DFT-r2SCAN predicts that Cu2PtSn intermetallic [Pmmn, orthorhombic] has a volume of 14.8 Å³/atom.